Simulation summary

crystal; space group; case; theory; remark; result
Ba2Pt4NiGe3 (barium platinum nickel germanide); No. 115; neutral Pt monovacancy (site 1 of 3), calculated in a cell of 30 atoms; PBEsol; -; DOS within ~0.4 eV of E_F 0.776 states/eV per atom
BaWO4 (barium tungsten oxide); No. 15; Se at the W position, sublattice concentration 1/4; AM05; doubtful: it includes the strain energy of another functional's geometry; energy of substitution 5.5 eV
Rb2Cs2TeSSe4; No. 8; -; r2SCAN; -; "harmonic mean of the directional hole effective masses 2.254 m₀; energy of mixing ΔE_mix (reference states: Rb4TeSSe4 and Cs4TeSSe4, both in space group Cm) 5.613 meV atom⁻¹"
Na2PdO3; C2/m; neutral Li interstitial, 36-atom cell, from the pure elements; PBEsol; doubtful: the cell isn't fully relaxed; E_form -0.2 eV
HfCrP; Pnma; (001) surface, 7.5 Å film; PET-OMat-S (machine-learned potential); -; surface energy γ 2.1 J m-2
FeCo4Ni8 intermetallic; No. 12; (110) surface, slab thickness = 9.5 Å; r2SCAN; -; surface energy γ 2.7 J m-2
MgZnS2; Pmc21; (010) surface, 20.3 Å film; r2SCAN; -; ionization potential (IP) 6.3 eV
ordered PbTe0.5Se0.5; No. 47; -; rev-vdW-DF2; -; ΔE_f -0.5 eV atom⁻¹